A15 trivanadium silicide, uniaxially strained by +1% along [110] | SCAN+rVV10 | density of states within about 0.2 eV of the Fermi energy 1.415 states/eV per atom
Sc2SbO2 [I4/mmm, no. 139] | GGA-PBEsol | density of states within about 0.2 eV of the Fermi energy 0.119 states/eV per atom
Hf2NbTe6 [C2/m, no. 12] | MGGAC | density of states within about 0.2 eV of the Fermi energy 0.484 states/eV per atom
Cr2FeGaN [P4/mmm, no. 123], biaxially strained by +1.2% in the (001) plane | HSE (remark: doubtful: the result may owe much to the strain of another method's geometry) | density of states within about 0.2 eV of the Fermi energy 0.235 states/eV per atom | spin polarization P close to the Fermi level -25.50 %
NiAu2Sn4 [C2/m, no. 12] | GGA-PBEsol | density of states within about 0.2 eV of the Fermi energy 0.385 states/eV per atom
SrCu2O3 [Cmmm, no. 65], uniaxially strained by -1.5% along [001] | r²SCAN | density of states within about 0.2 eV of the Fermi energy 0.310 states/eV per atom | energy difference ΔE with respect to the unstrained lattice 1.309 meV atom⁻¹ | axial stress under uniaxial loading (tensile positive) -1.567 GPa
Ba2RuFeO6 [Fm-3m, no. 225], +1.5% [111] uniaxial strain, lateral dimensions fixed | v2-sregTM | density of states within about 0.2 eV of the Fermi energy 0.463 states/eV per atom | spin polarization P close to the Fermi level 67.73 % | largest on-site spin moment 3.929 Bohr magnetons
Ge3Si4C3 [R3m] | TPSS | density of states within about 0.2 eV of the Fermi energy 0.151 states/eV per atom
CoSn [Pm-3m] | M06-SX | density of states within about 0.2 eV of the Fermi energy 0.243 states/eV per atom | spin polarization P close to the Fermi level 13.29 % | largest on-site spin moment 1.465 Bohr magnetons
MoNi3 [Pmmn, no. 59], biaxially strained by +2.4% in the (001) plane | MS0 | density of states within about 0.2 eV of the Fermi energy 0.768 states/eV per atom
B8 aluminum arsenide, +2% [0001] uniaxial strain, lateral dimensions fixed | TPSS | density of states within about 0.2 eV of the Fermi energy 0.235 states/eV per atom | average v_F 5.841 10⁵ m/s | energy difference ΔE with respect to the unstrained lattice 2.990 meV atom⁻¹ | axial stress under uniaxial loading (tensile positive) 2.923 GPa
MnCuZn6 [Fm-3m, no. 225] | r²SCAN (remark: not the ground state) | density of states within about 0.2 eV of the Fermi energy 0.381 states/eV per atom | spin polarization P close to the Fermi level -38.09 % | largest on-site spin moment 3.369 Bohr magnetons